According to r2SCAN, the cesium rubidium mercury fluoride CsRbHgF6 in P3m1 (remark: without LO-TO splitting) has a maximum zone-center phonon frequency (no LO-TO splitting) of 450 cm⁻¹.
According to r2SCAN, the tungsten manganese silicide WMn2Si in Fm-3m has a heat of formation of -0.1 eV/atom.
At the r2SCAN level, the yttrium silver titanium sulfide YAgTiS4 in Imma (on the lattice of YAgHfS4) shows a nearest-neighbor distance averaged over all atoms of 2.528 angstrom and a Ti-site bond length averaged over the 6 nearest neighbours of 2.503 angstrom.
According to OFR2, zirconium monogermanide (ZrGe) in Cmcm (+3% biaxial strain in the (001) plane, other dimensions held) has an electronic density of states near the Fermi level (within about 0.2 eV) of 0.411 states/eV per atom, an average Fermi velocity of 3.950 10⁵ m/s, a strain energy per atom of 26.60 meV atom⁻¹ and a mean in-plane stress σ_∥ (positive = tensile) of 7.787 GPa.
According to PBEsol, MoW3 in Immm (-2% biaxial strain in the (010) plane) has an electronic density of states near the Fermi level (within about 0.2 eV) of 0.491 states/eV per atom, an average Fermi velocity of 7.481 10⁵ m/s, a strain energy per atom of 22.77 meV atom⁻¹ and a mean in-plane stress σ_∥ (positive = tensile) of -12.21 GPa.
According to rev-vdW-DF2, r-boron nitride (+1% biaxial strain in the (0001) plane) has a lowest zone-centre optic mode frequency (negative when imaginary) of 745.7 cm⁻¹.
At the PBEsol level, CaGeF4 in Amm2 shows a Debye temperature from elastic constants of 380.4 K.
At the GW (G0W0 from HSE06) level, RbTlPdF3Br in Pm (-2% biaxial strain in the (001) plane) shows a theoretical minimum direct band gap of 4.745 eV.
At the evGW0@r2SCAN level, Au2ZnSiTe4 in I-4 shows a theoretical minimum direct band gap of 0.617 eV.
According to PET-MAD-S 1.6 (machine-learned potential), Al7P2Bi3Sb2 in R3m has a bulk modulus of 53 GPa.
At the r2SCAN level, rhombohedral lanthanum ferrite (at 2.5 GPa) shows a theoretical E_g of 0.0 eV.
According to PET-OMat-S (machine-learned potential), Nb3W2Mo intermetallic in P2/m (remark: without LO-TO splitting) has a maximum zone-center phonon frequency (no LO-TO splitting) of 232 cm⁻¹.
At the SevenNet-0+D3(BJ) (machine-learned potential) level, the indium bismuth chloride InBiCl6 in P312 shows a lowest zone-centre optic mode frequency (negative when imaginary) of 23.69 cm⁻¹.
At the PBEsol+DMFT level, RuCoNiAl3 in P3m1 shows a highest long-lived on-site d-electron moment in the paramagnetic (PM) phase of 0.202 μB, a largest unscreened (instantaneous) d-shell local moment of 1.341 μB and a quasiparticle mass renormalisation of 1.316.
According to PBEsol, BaSiP2O8 in C2/m (at 6 GPa) (remark: without LO-TO splitting) has a maximum zone-center phonon frequency (no LO-TO splitting) of 1205 cm⁻¹.
At the r2SCAN+D3(BJ) level, Sr2TeBr2 in R-3m shows a lowest zone-centre optic mode frequency (negative when imaginary) of 55.06 cm⁻¹.
At the HSE06+D3 level, ordered In0.5Al0.5Cl3 in C2 (-0.5% biaxial strain in the (001) plane) shows a volume of 25 Å³ per atom.
According to AM05, AlScZr2 intermetallic in P4mm has an electronic density of states near the Fermi level (within about 0.2 eV) of 0.956 states/eV per atom and an average Fermi velocity of 2.825 10⁵ m/s.
According to r2SCAN+D3(BJ), cinnabar-type mercury(II) oxide (+2.4% uniaxial strain along [0001]) has a lowest zone-centre optic mode frequency (negative when imaginary) of 37.35 cm⁻¹.
At the r2SCAN level, IST (In3SbTe2) in Immm (at 2 GPa) shows an electronic density of states near the Fermi level (within about 0.2 eV) of 0.266 states/eV per atom.
According to MS2, Zr2SiGeO8 in I-4 (remark: doubtful: it includes the strain energy of another functional's geometry) has an E_mix (ref. ZrGeO4 and ZrSiO4, both I41/a) of 5.064 meV atom⁻¹.
At the HSE06 level, NiPtAl2 intermetallic in P4/mmm (+0.8% uniaxial strain along [001]) shows a lowest zone-centre optic mode frequency (negative when imaginary) of 90.44 cm⁻¹.
At the PET-OMAD-S (machine-learned potential) level, Ag3Cu intermetallic in P4/mmm shows a heat of formation of 0.1 eV/atom.
According to rVV10, Nb2Mo2VCr3C4 in I4mm has an electronic density of states near the Fermi level (within about 0.4 eV) of 0.651 states/eV per atom.